First-principles data

crystal	space group	system	functional	result
aluminate sodalite Cd4Al6O12Te	-	mercury substitutional on aluminum (HgAl), 1 of 12 replaced	r2SCAN	net μ_spin per cell 1 μB; largest atomic spin magnetic moment 0.220 μB
Au5 Pd4	I4/mmm	-	EAM (force field)	volume per atom 16.0 A^3/atom
PtSbAs	P21/c	-	r2SCAN	cell parameter a 6.463 angstrom; lattice parameter b 6.270 angstrom; c lattice constant 6.469 angstrom; crystallographic density D_x 10.22 g cm⁻³; average distance from each atom to its closest neighbor 2.558 angstrom; β (conventional cell) 103.9 °
TiIrGe	P-6m2	(11-20) surface, 10.6 Å film	v2-sregTM	vacuum work function 4.63 eV
As1 Sc4 Te4	C2/m	-	rev-vdW-DF2	D(E) averaged from about 0.4 eV below to about 0.4 eV above E_F 0.371 states/eV per atom
Ge2 Hf1 Rh3	P6_3/mmc	neutral hafnium antisite on the rhodium site (HfRh) (14-fold site), 36 atoms per supercell, pure elements as reference	r2SCAN+D3(BJ)	defect formation energy 0.71 eV
Ag1 La1 Mg1 Si2	I-4m2	-	PET-OMAD-S (machine-learned potential)	volume per atom 19.8 A^3/atom
C5 Nb1 Zr4	I4/mmm	tungsten substitutional on zirconium (WZr) (site 2 of 2), 25% W-doped	r2SCAN+rVV10	D(E) averaged from about 0.4 eV below to about 0.4 eV above E_F 0.307 states/eV per atom
Au1 Cs1 S1 Se2(001) surface	C2/c	d_slab = 3.5 Å	optB88-vdW	conduction band minimum below the vacuum level 2.89 eV
Ag5 Au6 Ge1	Immm	neutral vacant silver site (VAg) (site 2 of 3), 36 atoms per supercell, pure elements as reference	PBEsol	defect formation energy 0.58 eV
Ti2TaSi5Ge	P1	-	r2SCAN	ΔH_f -0.48 eV per atom
Al3 Au1 Ir2 Zr3	P-62m	-	r2SCAN	cell parameter a 7.284 angstrom; c lattice constant 3.470 angstrom; crystallographic density D_x 9.750 g cm⁻³; average distance from each atom to its closest neighbor 2.704 angstrom; minimum atomic pair distance r_min 2.630 angstrom